| Compound | Case | Method | Remark | Areal density of contacts from the film's Hf to the electrode's Rh [per nm²] | Shortest length of contacts from the film's Hf to the electrode's Rh [Å] | Mean length of contacts from the film's Hf to the electrode's Rh [Å] |
|---|---|---|---|---|---|---|
| shorted Hf₀.₅Zr₀.₅O₂-based FeCAP (Pca21 phase, (111) orientation) with Rh(111) electrodes | 4 cation planes thick, ordered alloy, fcc Rh strained to fit the film, abrupt single-domain model, polarization counted from cubic fluorite, at the interface that the polarization points away from | r²SCAN+rVV10 | not checked against measurements | 15.5 | 2.94 | 3.39 |